Computed values

Within r2SCAN, Ti₂NbB₂ (P4/mbm) is found to have a magnetic moment of 0.00 μB per atom.
Li2FeGaTe4 (P-4m2) was studied in r2SCAN+rVV10, where its magnetic moment equals 0.00 μB per atom.
Within r2SCAN, NiAl (nickel monoaluminide) (P2₁3) is found to have a magnetic moment of 0.00 μB per atom.
Within r2SCAN, Y₂CuSi₃ (P6̄m2) is found to have a magnetic moment of 0.00 μB per atom.